compound  case  theory  remark  result
an O vacancy with added S near the interface of amorphous SiO2 on amorphous InGaZnO4 (model 2)  1.2 Å into the amorphous InGaZnO4 from interface 1  r2SCAN meta-GGA  one site in one model; the defect moves or rebonds away from this site; a nearby site is lower; a lower structure may be missing; its depth differs with its charge; not checked against measurements  binding energy of S relative to a free S atom (positive if bound), charge state +2 before and after binding 3.08 eV; energy released on binding a free S atom, with the Fermi level at the valence-band maximum of amorphous InGaZnO₄ 3.08 eV
V_O with added S near the a-Al₂O₃/a-InGaZnO₄ interface  0.7 Å into the amorphous InGaZnO4 from interface 2  r2SCAN meta-GGA  one site in one model; a lower structure may be missing; a nearby site is lower; a lower state of another sort isn't counted; includes a wider rearrangement of the stack; not checked against measurements  binding energy of S relative to a free S atom (positive if bound), charge state +2 before and after binding 2.04 eV